Simulation summary

Formula	Space group	Case	Functional	Remark	γ$_{surf}$ [J m-2]
Ga$_{3}$O$_{5}$Rb(101) slab	Pna2$_{1}$	-	r²SCAN	perhaps lowered by a distortion	0.96
Co5BeGa4	P4/mmm	(112) surface	r²SCAN	-	1.99
AlGa$_{2}$N$_{3}$(130) slab	Cmc2$_{1}$	-	r²SCAN+rVV10	-	2.25
CoGe$_{2}$Y(110) slab	Cmcm	non-spin-polarized	r²SCAN	-	1.29
BaGeLaPd$_{4}$Si$_{3}$(001) slab	P4/mmm	-	r²SCAN	-	0.83
In$_{7}$Lu$_{27}$N$_{35}$Zr(10$\bar{1}$1) slab	R3	-	r²SCAN	-	1.93
CsHf$_{2}$PTe$_{2}$(01$\bar{1}$2) slab	P$\bar{3}$m1	-	r²SCAN+rVV10	-	0.47
Na16Hg3Te8	I4/mmm	(100) surface	r²SCAN+rVV10	-	0.33
Cu2CdSnS4	I-4	(213) surface	r²SCAN+rVV10	may be polar	0.66
HgIn$_{2}$Te$_{2}$(10$\bar{1}$) slab	P2$_{1}$/m	-	r²SCAN+rVV10	perhaps lowered by a distortion	0.37
1T-chromium disulfide(0001) slab	-	-	r²SCAN+rVV10	-	0.29
As$_{3}$Hf$_{3}$K$_{2}$P$_{4}$Pd$_{9}$(100) slab	Pm	-	r²SCAN+rVV10	-	0.99
ScC	Pnma	(010) surface	r²SCAN	-	2.15
PbS$_{2}$Sc(10$\bar{1}$1) slab	R$\bar{3}$m	-	r²SCAN	-	0.39
Cs$_{2}$PtSn$_{3}$(11$\bar{2}$0) slab	P$\bar{6}$2m	-	r²SCAN+rVV10	perhaps lowered by a distortion	0.35
SbTc$_{2}$V(211) slab	Fm$\bar{3}$m	-	r²SCAN+rVV10	-	2.53
Sc4V6C9	Cm	(001) surface	r²SCAN	-	1.51
CuLa$_{8}$Li$_{3}$Nb$_{4}$O$_{24}$(110) slab	P$\bar{1}$	-	r²SCAN	-	0.97
Mg$_{2}$Zn(10$\bar{1}$0) slab	P6$_{3}$/mmc	-	r²SCAN	-	0.61
K5Tl3O	Immm	(310) surface	r²SCAN+rVV10	-	0.34
Tl2WO6	P321	(11-21) surface	r²SCAN	-	0.68
In$_{2}$LiPd(111) slab	Fm$\bar{3}$m	-	r²SCAN+rVV10	-	0.95
KSbO3-type Bi$_{3}$Ir$_{3}$O$_{11}$(100) slab	-	-	r²SCAN	-	1.07
Al$_{3}$Ga$_{5}$GeO$_{14}$(11$\bar{2}$3) slab	R3	-	r²SCAN	may be polar	1.38
As$_{4}$C$_{6}$Zr$_{9}$(10$\bar{1}$1) slab	R$\bar{3}$m	-	r²SCAN	perhaps lowered by a distortion	1.61
MoSeS (molybdenum sulfide selenide)	P3m1	(01$\bar{1}$3) surface plane	r²SCAN+rVV10	may be polar	1.16
N$_{3}$ScTi$_{5}$(100) slab	Imma	-	r²SCAN	-	1.68
Ge$_{24}$NaSn$_{6}$TcTe$_{32}$(010) slab	Cm	-	r²SCAN+rVV10	perhaps lowered by a distortion	0.47
Hf9W4Se	P63/mmc	(20-21) surface	r²SCAN	-	2.16
Co$_{9}$Ga$_{8}$Sb$_{2}$(001) slab	I4/mmm	-	r²SCAN	-	0.06
Al$_{2}$DyLaO$_{6}$(01$\bar{1}$8) slab	R32	-	r²SCAN	-	1.62
Cu$_{4}$LiTh(331) slab	F$\bar{4}$3m	-	r²SCAN	-	1.44